Simulation summary

Within r2SCAN+SOC, FeGa6Ge2 (space group P-62m) (on the lattice of FeAl6Ge2) is found to have a DOS within ~0.2 eV of EF of 0.284 states/eV per atom. Within r²SCAN, stannite CZSiS (space group No. 121) is found to have a directionally averaged hole effective mass (harmonic mean) of 0.607 m_0. Cu2CdIn2Se5 (space group No. 8) was studied in r²SCAN, where its shortest In–neighbor distance in the first coordination shell equals 2.587 angstrom and its maximum distance from In to its first-shell neighbors equals 2.651 angstrom. MgAlInGeO6 (space group No. 146) was studied in MVS, where its computed minimum direct band gap equals 4.582 eV. Within r²SCAN, Pt2CuAl (space group No. 10) (under uniaxial strain of +2% in the [001] direction, other dimensions fixed) is found to have a computed band gap of 0.0 eV. Within SevenNet-l3i5 (machine-learned potential), MnFe6Ge6 (space group P6/mmm) (remark: without LO-TO splitting) is found to have a highest Γ-point phonon frequency of 305 cm^-1. Within r²SCAN, Mn6GaGe (space group No. 187) is found to have a formation enthalpy of -0.1 eV per atom. Within PBEsol, Ru6CoNi (space group Pm-3) is found to have a volume of 13 Å³ per atom. Within N12, Mn2CoAl (space group F-43m) (remark: doubtful) is found to have a volume of 11 Å³ per atom. C8H8OS2 (space group No. 2) (under biaxial strain of +1% in the (001) plane) was studied in rVV10 (remark: doubtful), where its directionally averaged hole effective mass (harmonic mean) equals 4.653 m_0. IrRh6Cd (space group No. 123) (in the unit cell of IrRh6Zn) was studied in HSE06, where its incompressibility equals 319 GPa. SrMoW5S8 (space group No. 1) (under 5 GPa) was studied in r²SCAN, where its volume equals 18 Å³ per atom. Within HISS, Sc4Po3Te (space group No. 221) is found to have a DOS within ~0.2 eV of EF of 0.797 states/eV per atom, a shear modulus (VRH average) of 19.23 GPa, an isotropic Young's modulus in the Voigt–Reuss–Hill (VRH) scheme of 52.47 GPa, a C11 of 153.8 GPa, a C12 of 19.78 GPa and a C44 of 5.34 GPa. Hf8SiC3 (space group No. 166) was studied in PBEsol, where its volume equals 18 Å³ per atom. Within PBEsol, NaInS2 (space group No. 122) is found to have a directionally averaged hole effective mass (harmonic mean) of 0.633 m_0. Within GFN1-xTB (tight binding), SiSn (space group No. 221) is found to have an energy relative to the P3m1 phase of -210.3 meV per atom.